DFT results

- Ba₂SrTi₃O₉ (Cmmm, no. 65), uniaxial [001] strain of -2.25%: PBE strain energy per atom 5.366 meV per atom, σ (uniaxial, tension positive) -5.988 GPa